{"compound": "V_O defect in the interface region of SiO2 on GaN(1-100)", "system": "0.7 Å into the amorphous SiO2 from interface 1, total charge 0, reaction: the O vacancy + H2 → 2 H on its cations", "method": "HSE", "remark": "one path at one site in one model; an end point may not be fully relaxed; not checked against measurements", "energy of the transition state relative to the neutral site alone and H2 in the gas [eV]": 2.08}
{"compound": "an O vacancy near the interface of amorphous ZrO2 on amorphous Al2O3", "system": "0.6 Å into the amorphous ZrO2 from interface 1, total charge 0, reaction: the O vacancy + H2 → 2 H on its cations", "method": "r²SCAN", "remark": "one path at one site in one model; the H2 is bound to the site; an end point may not be fully relaxed; more than one step, with one saddle converged; not checked against measurements", "energy of the transition state relative to the neutral site alone and H2 in the gas [eV]": 0.49}